First-principles data

Crystal  Case  Theory  Remark  Result
oxygen-vacancy–nitrogen complex near the interface of an amorphous Al2O3 film on amorphous InGaZn4O7  0.2 Å into the amorphous InGaZn4O7 from interface 2  HISS  one site in one model; a metastable level in HSE06; the same calculation in HSE06 missed its lab check  (+1/0) charge transition level above the a-InGaZn4O7 VBM 1.44 eV; (0/-1) charge transition level above the a-InGaZn4O7 VBM 2.35 eV
an O vacancy with added N near the interface of amorphous HfO2 on amorphous InGaZn4O7  0.9 Å into the amorphous InGaZn4O7 from interface 2  HSE06  one site in one model; the glass itself may hold the carrier; includes a wider rearrangement of the stack; this method missed its lab check  (+4/-1) charge transition level above the a-InGaZn4O7 VBM 2.16 eV